{"formula": "breakdown of surface-bound Al(CH3CH(CH3)O)(C2H5) into Al(C2H5) and CH3CH(CH3)O adsorbates on the aluminum-terminated (110) face of γ-phase TiAl", "xc": "harmonic transition-state theory on rev-vdW-DF2", "remark": "this method missed its lab check on barriers", "log10 of the rate constant of the forward reaction in s⁻¹ at 200 °C": 7.1, "log10 of the rate constant of the forward reaction in s⁻¹ at 300 °C": 8.1, "log10 of the rate constant of the forward reaction in s⁻¹ at 400 °C": 8.7, "log10 k_b (s⁻¹ per site, unit coverages) at 300 °C": 9.1}
{"formula": "reaction Ni(Me-amd)2* → Ni(CH3NC(CH2)NCH3)(Me-amd)* + H* on Si-terminated NiSi2(111)", "case": "Me-amd: N,N'-dimethylacetamidinate", "xc": "harmonic transition-state theory on r²SCAN+rVV10//rev-vdW-DF2", "remark": "the same calculation in rev-vdW-DF2 missed its lab check on barriers", "log10 of the rate constant of the forward reaction in s⁻¹ at 200 °C": 3.5, "log10 of the rate constant of the forward reaction in s⁻¹ at 300 °C": 5.0, "log10 of the rate constant of the forward reaction in s⁻¹ at 400 °C": 6.0, "log10 k_b (s⁻¹ per site, unit coverages) at 300 °C": 4.9, "log10 of the probability of reaction per surface impingement from the gas at 300 °C": 0.0}
{"formula": "SiH2F(ads) → SiH2(ads) + F(ads) on the Ru(0001) surface", "xc": "harmonic transition-state theory on r²SCAN+rVV10//rev-vdW-DF2", "remark": "the same calculation in rev-vdW-DF2 missed its lab check on barriers", "log10 of the rate constant of the forward reaction in s⁻¹ at 200 °C": -4.3, "log10 of the rate constant of the forward reaction in s⁻¹ at 300 °C": -1.3, "log10 of the rate constant of the forward reaction in s⁻¹ at 400 °C": 0.8, "log10 k_b (s⁻¹ per site, unit coverages) at 300 °C": 8.4}
{"formula": "NH* → H* + N* on NH-precovered Mo(110) (12.5 NH/nm²)", "case": "slab area 1.12 × 10⁻¹⁴ cm² per cell", "xc": "harmonic transition-state theory on rev-vdW-DF2", "remark": "this method missed its lab check on clean surfaces' barriers; the layer rearranges into a higher form than its reference, and a lower one may exist", "log10 of the rate constant of the forward reaction in s⁻¹ at 200 °C": 0.4, "log10 of the rate constant of the forward reaction in s⁻¹ at 300 °C": 2.6, "log10 of the rate constant of the forward reaction in s⁻¹ at 400 °C": 4.3}
{"formula": "reaction cyclo[CCHCHCHCHCHCHCH]* → CHCHCHCHCCHCHCH* on Al-terminated θ-CuAl2(001)", "xc": "harmonic transition-state theory on RPBE//rev-vdW-DF2", "remark": "the surface itself rearranges", "log10 of the rate constant of the forward reaction in s⁻¹ at 200 °C": -1.1, "log10 of the rate constant of the forward reaction in s⁻¹ at 300 °C": 1.3, "log10 of the rate constant of the forward reaction in s⁻¹ at 400 °C": 3.0, "log10 of the reverse rate constant in s⁻¹ at 300 °C": -1.5}
{"formula": "surface reaction Ta(NH2)F5(ads) → Ta(HF)(NH)F4(ads) on N-terminated ε-TaN(10-11)", "xc": "harmonic transition-state theory on r²SCAN+rVV10//rev-vdW-DF2", "remark": "the same calculation in rev-vdW-DF2 missed its lab check on barriers; a bond is so stretched that an adsorbate may be little more than its pieces; the barrier may be far too high, as the path may not begin at the reactant's lowest pose; only an estimate, as no saddle converged", "log10 of the rate constant of the forward reaction in s⁻¹ at 200 °C": -1.1, "log10 of the rate constant of the forward reaction in s⁻¹ at 300 °C": 1.4, "log10 of the rate constant of the forward reaction in s⁻¹ at 400 °C": 3.1, "log10 of the reverse rate constant in s⁻¹ at 300 °C": 6.2}
{"formula": "the reaction N2H4* → 2 NH2* on Ir(111) precovered with 1.9 (MeCp) per nm²", "case": "1.61 nm² cell", "xc": "harmonic transition-state theory on optB88-vdW//rev-vdW-DF2", "remark": "the same calculation in rev-vdW-DF2 missed its lab check on clean surfaces' barriers", "log10 of the rate constant of the forward reaction in s⁻¹ at 200 °C": 9.4, "log10 of the rate constant of the forward reaction in s⁻¹ at 300 °C": 9.8, "log10 of the rate constant of the forward reaction in s⁻¹ at 400 °C": 10.2, "log10 k_b (s⁻¹ per site, unit coverages) at 300 °C": 1.6}
{"formula": "reaction SiH2Cl2* → SiHCl2* + H* on Si-terminated ZrSi2(021) (axes c < a < b)", "xc": "harmonic transition-state theory on RPBE//rev-vdW-DF2", "remark": "the reactant is unbound in this method, so this means little", "log10 of the rate constant of the forward reaction in s⁻¹ at 200 °C": 11.0, "log10 of the rate constant of the forward reaction in s⁻¹ at 300 °C": 11.3, "log10 of the rate constant of the forward reaction in s⁻¹ at 400 °C": 11.4}
{"formula": "reaction Ni(CH2CHCH2)(Cp)* + H* → Ni(CH2CHCH2)* + CpH* on Ni/Si-terminated NiSi(010) (axes b < a < c)", "xc": "harmonic transition-state theory on rev-vdW-DF2", "remark": "this method missed its lab check on barriers; the path may rise further; only an estimate, as no saddle converged", "common logarithm of the rate constant of the forward reaction in s⁻¹ per site, at 200 °C and unit coverages": 4.8, "common logarithm of the rate constant of the forward reaction in s⁻¹ per site, at 300 °C and unit coverages": 6.1, "common logarithm of the rate constant of the forward reaction in s⁻¹ per site, at 400 °C and unit coverages": 7.0, "log10 k_b (s⁻¹ per site, unit coverages) at 300 °C": -11.9}
{"formula": "*AlF2 → *AlF + *F on RuAl(100) (Al-terminated)", "xc": "harmonic transition-state theory on RPBE//rev-vdW-DF2", "log10 of the rate constant of the forward reaction in s⁻¹ at 200 °C": 7.5, "log10 of the rate constant of the forward reaction in s⁻¹ at 300 °C": 8.5, "log10 of the rate constant of the forward reaction in s⁻¹ at 400 °C": 9.1, "log10 k_b (s⁻¹ per site, unit coverages) at 300 °C": 10.1}
{"formula": "dissociation step *CHCNH → *CNH + *CH on the (111) facet of Rh", "xc": "harmonic transition-state theory on rev-vdW-DF2", "remark": "this method missed its lab check on barriers", "log10 of the rate constant of the forward reaction in s⁻¹ at 200 °C": 5.8, "log10 of the rate constant of the forward reaction in s⁻¹ at 300 °C": 7.1, "log10 of the rate constant of the forward reaction in s⁻¹ at 400 °C": 8.1, "log10 k_b (s⁻¹ per site, unit coverages) at 300 °C": 0.9}
{"formula": "reaction TiCl4* + Si* → TiCl3* + SiCl* on Si-terminated C49-TiSi2(021) (axes a < c < b)", "xc": "harmonic transition-state theory on r²SCAN+rVV10//rev-vdW-DF2", "remark": "the same calculation in rev-vdW-DF2 missed its lab check on barriers; the barrier may be too low, as DFT didn't follow the whole path; DFT didn't follow the whole path", "common logarithm of the rate constant of the forward reaction in s⁻¹ per site, at 200 °C and unit coverages": 8.0, "common logarithm of the rate constant of the forward reaction in s⁻¹ per site, at 300 °C and unit coverages": 8.6, "common logarithm of the rate constant of the forward reaction in s⁻¹ per site, at 400 °C and unit coverages": 9.0}
{"formula": "Al(CH3)2_ads + WCl5_ads → Al(CH3)2Cl_ads + WCl4_ads over W(110)", "xc": "harmonic transition-state theory on r²SCAN+rVV10//rev-vdW-DF2", "remark": "the same calculation in rev-vdW-DF2 missed its lab check on barriers; close to its periodic image, so may depend on the cell's size; only an estimate, as no saddle converged; further bonds break past the saddle", "common logarithm of the rate constant of the forward reaction in s⁻¹ per site, at 200 °C and unit coverages": 10.5, "common logarithm of the rate constant of the forward reaction in s⁻¹ per site, at 300 °C and unit coverages": 10.8, "common logarithm of the rate constant of the forward reaction in s⁻¹ per site, at 400 °C and unit coverages": 11.0, "log10 k_b (s⁻¹ per site, unit coverages) at 300 °C": 6.4}
{"formula": "the reaction Mo(NH)(OH)* → Mo(OH)N* + H* on Mo/N-terminated β-Mo2N(001)", "xc": "harmonic transition-state theory on RPBE//rev-vdW-DF2", "log10 of the rate constant of the forward reaction in s⁻¹ at 200 °C": 1.6, "log10 of the rate constant of the forward reaction in s⁻¹ at 300 °C": 3.7, "log10 of the rate constant of the forward reaction in s⁻¹ at 400 °C": 5.1, "log10 k_b (s⁻¹ per site, unit coverages) at 300 °C": 3.9}
{"formula": "the reaction SiH2I* → SiH2* + I* on Co/Si-terminated CoSi(100)", "xc": "harmonic transition-state theory on RPBE//rev-vdW-DF2", "remark": "the saddle has no imaginary mode on a rigid slab", "log10 of the rate constant of the forward reaction in s⁻¹ at 200 °C": 10.9, "log10 of the rate constant of the forward reaction in s⁻¹ at 300 °C": 11.2, "log10 of the rate constant of the forward reaction in s⁻¹ at 400 °C": 11.4, "log10 k_b (s⁻¹ per site, unit coverages) at 300 °C": 12.2}
{"formula": "decomposition of adsorbed CCCC to adsorbed CCC and adsorbed atomic carbon on Al-terminated Al3Ti(110)", "xc": "harmonic transition-state theory on r²SCAN+rVV10//rev-vdW-DF2", "remark": "the same calculation in rev-vdW-DF2 missed its lab check on barriers; the surface itself rearranges", "log10 of the rate constant of the forward reaction in s⁻¹ at 200 °C": 7.7, "log10 of the rate constant of the forward reaction in s⁻¹ at 300 °C": 8.7, "log10 of the rate constant of the forward reaction in s⁻¹ at 400 °C": 9.4, "log10 k_b (s⁻¹ per site, unit coverages) at 300 °C": 0.6}
{"formula": "decomposition of surface-bound Ta(CH3)Cl2 to surface-bound TaCl2 and CH3 on silicon-terminated TaSi2(10-12)", "xc": "harmonic transition-state theory on rev-vdW-DF2", "remark": "this method missed its lab check on barriers; the surface itself rearranges", "log10 of the rate constant of the forward reaction in s⁻¹ at 200 °C": 6.6, "log10 of the rate constant of the forward reaction in s⁻¹ at 300 °C": 7.8, "log10 of the rate constant of the forward reaction in s⁻¹ at 400 °C": 8.6}
{"formula": "reaction Al(hfac)(CH3)* → Al(CH3)* + hfac* on Cu(111)", "case": "hfac: hexafluoroacetylacetonate", "xc": "harmonic transition-state theory on r²SCAN+rVV10//rev-vdW-DF2", "remark": "the same calculation in rev-vdW-DF2 missed its lab check on barriers", "log10 of the rate constant of the forward reaction in s⁻¹ at 200 °C": -3.1, "log10 of the rate constant of the forward reaction in s⁻¹ at 300 °C": -0.2, "log10 of the rate constant of the forward reaction in s⁻¹ at 400 °C": 1.9, "log10 k_b (s⁻¹ per site, unit coverages) at 300 °C": 11.5}
{"formula": "surface dissociation step TiHF* + * → TiH* + F* on N/Ti-terminated TiN(100)", "xc": "harmonic transition-state theory on RPBE//rev-vdW-DF2", "log10 of the rate constant of the forward reaction in s⁻¹ at 200 °C": -4.0, "log10 of the rate constant of the forward reaction in s⁻¹ at 300 °C": -1.1, "log10 of the rate constant of the forward reaction in s⁻¹ at 400 °C": 0.9, "log10 k_b (s⁻¹ per site, unit coverages) at 300 °C": 10.3}
{"formula": "the reaction Al(C2H5)I* → AlI* + C2H5* on Al-terminated Al3Ta(110)", "xc": "harmonic transition-state theory on optB88-vdW//rev-vdW-DF2", "remark": "the same calculation in rev-vdW-DF2 missed its lab check on barriers; the saddle has no imaginary mode on a rigid slab", "log10 of the rate constant of the forward reaction in s⁻¹ at 200 °C": 3.7, "log10 of the rate constant of the forward reaction in s⁻¹ at 300 °C": 5.2, "log10 of the rate constant of the forward reaction in s⁻¹ at 400 °C": 6.2}
{"formula": "SiF2CH3_ad → SiFCH3_ad + F_ad on PtSi (011) (Si-terminated, axes b < a < c)", "xc": "harmonic transition-state theory on r²SCAN+rVV10//rev-vdW-DF2", "remark": "the same calculation in rev-vdW-DF2 missed its lab check on barriers", "log10 of the rate constant of the forward reaction in s⁻¹ at 200 °C": 5.5, "log10 of the rate constant of the forward reaction in s⁻¹ at 300 °C": 6.7, "log10 of the rate constant of the forward reaction in s⁻¹ at 400 °C": 7.5, "log10 k_b (s⁻¹ per site, unit coverages) at 300 °C": 5.4}
{"formula": "*C2H4 → *CH2CH + *H on CoSi2(111) (Si-terminated)", "xc": "harmonic transition-state theory on r²SCAN+rVV10//rev-vdW-DF2", "remark": "the same calculation in rev-vdW-DF2 missed its lab check on barriers", "log10 of the rate constant of the forward reaction in s⁻¹ at 200 °C": 4.3, "log10 of the rate constant of the forward reaction in s⁻¹ at 300 °C": 5.8, "log10 of the rate constant of the forward reaction in s⁻¹ at 400 °C": 6.8, "log10 k_b (s⁻¹ per site, unit coverages) at 300 °C": 2.6, "log10 of the probability of reaction per surface impingement from the gas at 300 °C": -2.1}
{"formula": "Ni(C2H4)Cl* dissociation into NiCl* and C2H4* on the Al/Ni-terminated NiAl(110) surface", "xc": "harmonic transition-state theory on RPBE//rev-vdW-DF2", "remark": "only an estimate, as no saddle converged", "log10 of the rate constant of the forward reaction in s⁻¹ at 200 °C": 4.5, "log10 of the rate constant of the forward reaction in s⁻¹ at 300 °C": 6.1, "log10 of the rate constant of the forward reaction in s⁻¹ at 400 °C": 7.2, "log10 k_b (s⁻¹ per site, unit coverages) at 300 °C": 13.1}
{"formula": "the reaction CH3NH2* → CH2NH2* + H* on Hf/N-terminated HfN(100)", "xc": "harmonic transition-state theory on rev-vdW-DF2", "remark": "this method missed its lab check on barriers; the program warned about an electronic state", "log10 of the rate constant of the forward reaction in s⁻¹ at 200 °C": -1.4, "log10 of the rate constant of the forward reaction in s⁻¹ at 300 °C": 0.9, "log10 of the rate constant of the forward reaction in s⁻¹ at 400 °C": 2.5, "log10 k_b (s⁻¹ per site, unit coverages) at 300 °C": -0.4, "log10 of the probability of reaction per surface impingement from the gas at 300 °C": -5.5}
{"formula": "SiH3SiH2(a) → SiH3(a) + SiH2(a) at the Si-terminated MoSi2(112) surface, tetragonal polymorph", "xc": "harmonic transition-state theory on RPBE//rev-vdW-DF2", "log10 of the rate constant of the forward reaction in s⁻¹ at 200 °C": 5.2, "log10 of the rate constant of the forward reaction in s⁻¹ at 300 °C": 6.5, "log10 of the rate constant of the forward reaction in s⁻¹ at 400 °C": 7.4, "log10 k_b (s⁻¹ per site, unit coverages) at 300 °C": 3.2}
{"formula": "decomposition of surface-bound SiCl3OCH3 to surface-bound CH3O and SiCl3 on silicon-terminated NbSi2(10-12)", "xc": "harmonic transition-state theory on rev-vdW-DF2", "remark": "this method missed its lab check on barriers; DFT didn't follow the whole path", "log10 of the rate constant of the forward reaction in s⁻¹ at 200 °C": 6.7, "log10 of the rate constant of the forward reaction in s⁻¹ at 300 °C": 7.4, "log10 of the rate constant of the forward reaction in s⁻¹ at 400 °C": 8.0, "log10 k_b (s⁻¹ per site, unit coverages) at 300 °C": 0.0, "log10 of the probability of reaction per surface impingement from the gas at 300 °C": -5.5}
{"formula": "elementary step AlH(CH3)2* + IrCl(CO)3* → AlH(CH3)2Cl* + Ir(CO)3* on Al/Ir-terminated IrAl(110)", "xc": "harmonic transition-state theory on rev-vdW-DF2", "remark": "this method missed its lab check on barriers; a bond is so stretched that an adsorbate may be little more than its pieces; the barrier may be far too high, as the path may not begin at the reactant's lowest pose; only an estimate, as no saddle converged", "common logarithm of the rate constant of the forward reaction in s⁻¹ per site, at 200 °C and unit coverages": 4.0, "common logarithm of the rate constant of the forward reaction in s⁻¹ per site, at 300 °C and unit coverages": 5.5, "common logarithm of the rate constant of the forward reaction in s⁻¹ per site, at 400 °C and unit coverages": 6.5, "log10 k_b (s⁻¹ per site, unit coverages) at 300 °C": -0.5}
{"formula": "reaction RuCp2* → Ru(cyclo[CCHCHCHCH])(Cp)* + H* on Ru/Si-terminated CsCl-type RuSi(110)", "xc": "harmonic transition-state theory on rev-vdW-DF2", "remark": "this method missed its lab check on barriers; the barrier may be too low, as DFT didn't follow the whole path", "log10 of the rate constant of the forward reaction in s⁻¹ at 200 °C": 9.9, "log10 of the rate constant of the forward reaction in s⁻¹ at 300 °C": 10.3, "log10 of the rate constant of the forward reaction in s⁻¹ at 400 °C": 10.6, "log10 k_b (s⁻¹ per site, unit coverages) at 300 °C": 1.0, "log10 of the probability of reaction per surface impingement from the gas at 300 °C": -1.1}
{"formula": "reaction Mo(Cp)* → Mo(cyclo[CCHCHCHCH])* + H* on Si-terminated Mo3Si(110)", "xc": "harmonic transition-state theory on r²SCAN+rVV10//rev-vdW-DF2", "remark": "the same calculation in rev-vdW-DF2 missed its lab check on barriers", "log10 of the rate constant of the forward reaction in s⁻¹ at 200 °C": -4.6, "log10 of the rate constant of the forward reaction in s⁻¹ at 300 °C": -1.7, "log10 of the rate constant of the forward reaction in s⁻¹ at 400 °C": 0.4, "log10 k_b (s⁻¹ per site, unit coverages) at 300 °C": 3.3}
{"formula": "the reaction Al(N(CH3)2)3* + RhCl3* → Al(N(CH3)2)3Cl* + RhCl2* on Al/Rh-terminated RhAl(110)", "xc": "harmonic transition-state theory on rev-vdW-DF2", "remark": "this method missed its lab check on barriers; only an estimate, as no saddle converged", "common logarithm of the rate constant of the forward reaction in s⁻¹ per site, at 200 °C and unit coverages": 7.6, "common logarithm of the rate constant of the forward reaction in s⁻¹ per site, at 300 °C and unit coverages": 8.3, "common logarithm of the rate constant of the forward reaction in s⁻¹ per site, at 400 °C and unit coverages": 8.8, "log10 k_b (s⁻¹ per site, unit coverages) at 300 °C": 4.5}
{"formula": "SiI2CH2CHCH2* → CH2CHCH2* + SiI2* on Si-terminated RhSi(011) (MnP-type, b < a < c)", "xc": "harmonic transition-state theory on rev-vdW-DF2", "remark": "this method missed its lab check on barriers; the barrier may be far too high, as the path may not begin at the reactant's lowest pose", "log10 of the rate constant of the forward reaction in s⁻¹ at 200 °C": 7.5, "log10 of the rate constant of the forward reaction in s⁻¹ at 300 °C": 8.7, "log10 of the rate constant of the forward reaction in s⁻¹ at 400 °C": 9.5, "log10 k_b (s⁻¹ per site, unit coverages) at 300 °C": 6.3}
{"formula": "the reaction cyclo[CH(Si)CHCHCHCH]* → (Cp)* + Si* on Si-terminated TiSi(210) (axes b < c < a)", "xc": "harmonic transition-state theory on rev-vdW-DF2", "remark": "this method missed its lab check on barriers; the saddle has no imaginary mode on a rigid slab; the saddle is mainly another motion than the bond's breaking", "log10 of the rate constant of the forward reaction in s⁻¹ at 200 °C": 7.6, "log10 of the rate constant of the forward reaction in s⁻¹ at 300 °C": 8.5, "log10 of the rate constant of the forward reaction in s⁻¹ at 400 °C": 9.2, "log10 k_b (s⁻¹ per site, unit coverages) at 300 °C": 2.9}